Calculated properties

NiAs-type MgTe (#194) (+2% uniaxial strain along [11-20]) was studied in GGA-PBEsol, where its electron effective mass equals 0.28 m0.
Al3NO7 (R3m) was studied in HSE (remark: doubtful), where its electron effective mass equals 7.09 m0.
Within r²SCAN+rVV10, ScSiGeTaO8 (I-4m2) (+1.6% biaxial strain in the (001) plane) is found to have an electron effective mass of 2.27 m0.
Within LDA, PbGeO3 (#59) is found to have an electron effective mass of 0.42 m0.
CrBaO4 (#88) (at 5 GPa) was studied in mTASK, where its electron effective mass equals 3.57 m0.
C6H5BrN2 (#2) was studied in LDA (remark: doubtful), where its electron effective mass equals 6.06 m0.
Within AM05, Li3PSe4 (#31) is found to have an electron effective mass of 0.69 m0.
ordered Hg0.2Zn0.4Cd0.4S0.2Te0.8 (#1) (P1 order with 56% unlike pairs) was studied in WC, where its electron effective mass equals 0.05 m0.
Mg3N2 (#164) (-3% biaxial strain in the (11-20) plane) was studied in GGA-PBEsol, where its electron effective mass equals 0.19 m0.
ScPS4 (#2) (-2.25% biaxial strain in the (001) plane) was studied in rev-vdW-DF2, where its electron effective mass equals 0.93 m0.
Pb4CdSe5 (R-3m) was studied in GGA-PBEsol (remark: doubtful: the gap is so narrow that the bands may be inverted), where its electron effective mass equals 0.12 m0.
Within rMS-RPBEl, InBN2 (#156) (on the lattice of GaBN2) is found to have an electron effective mass of 0.29 m0.
Within r²SCAN, NaKRbSb (#164) is found to have an electron effective mass of 0.16 m0.
TlHgRbCl6 (#149) was studied in HSE12s, where its electron effective mass equals 0.79 m0.
KCN (#160) was studied in TM, where its electron effective mass equals 0.89 m0.
Within GGA-PBEsol, Cd2Cu2Ba2Te5 (#12) (remark: doubtful) is found to have an electron effective mass of 0.13 m0.
Within r²SCAN, Al7PAs2Sb4 (#160) (at 6 GPa) is found to have an electron effective mass of 0.34 m0.
Within mTASK, Li2MgZnN2 (R3m) is found to have an electron effective mass of 0.25 m0.
Sn2HfSSe5 (#156) (-0.75% uniaxial strain along [1-100]) was studied in TASK, where its electron effective mass equals 0.44 m0.
Within GGA-PBEsol, monoclinic WNiO4 (+4.5% uniaxial strain along [010], other dimensions held) is found to have an electron effective mass of 0.94 m0.
C28H24N2O4S4 (#2) was studied in r²SCAN+D3(BJ) (remark: doubtful: the cell isn't fully relaxed), where its electron effective mass equals 2.21 m0.
Within LDA, rock-salt AlN (+1.5% uniaxial strain along [001], other dimensions held) is found to have an electron effective mass of 0.40 m0.
Within GGA-PBEsol, HgLi2GeS2Se2 (#42) (+1% biaxial strain in the (001) plane) is found to have an electron effective mass of 0.16 m0.
CdRb2GeSe4 (#82) (on the lattice of K2CdGeSe4) was studied in r²SCAN, where its electron effective mass equals 0.33 m0.
Within HSE, CsY2TlTe4 (P-6m2) (+2.4% biaxial strain in the (0001) plane, other dimensions held) is found to have an electron effective mass of 0.55 m0.
Li4H16Sb3PC4O12 (#1) was studied in r²SCAN+rVV10, where its electron effective mass equals 0.63 m0.
B6NP5 (#25) (-1.5% biaxial strain in the (001) plane) was studied in r²SCAN (remark: doubtful), where its electron effective mass equals 0.36 m0.
Pb3F4Br2 (#164) was studied in GGA-PBEsol, where its electron effective mass equals 0.66 m0.
GaBN2 (Aem2) (at 2 GPa) was studied in LDA, where its electron effective mass equals 0.75 m0.
C8H7SbO2 (P21) was studied in r²SCAN+D3(BJ), where its electron effective mass equals 2.02 m0.
Within GGA-PBEsol, Sn2Cd2MgS5 (#166) (remark: doubtful: the gap is so narrow that the bands may be inverted) is found to have an electron effective mass of 0.22 m0.
Within HISS, SrPtH4 (Immm) is found to have an electron effective mass of 0.30 m0.